DFT results

[r²SCAN] RuSi [Pm-3m], in tension along [110], other stresses relaxed (remark: past the first instability in r2SCAN): interatomic distance of the most elongated Ru-Si neighbor pair at 22.5% strain in tension = 2.907 Å, interatomic distance of the most elongated Ru-Si neighbor pair at 25% strain in tension = 2.951 Å, interatomic distance of the most elongated Ru-Si neighbor pair at 27.5% strain in tension = 2.996 Å, interatomic distance of the most elongated Ru-Si neighbor pair at 30% strain in tension = 3.041 Å